Task: estimate the DFT-r2SCAN result for GaSc3N4 [Pmmm].
Answer: bulk modulus 215 GPa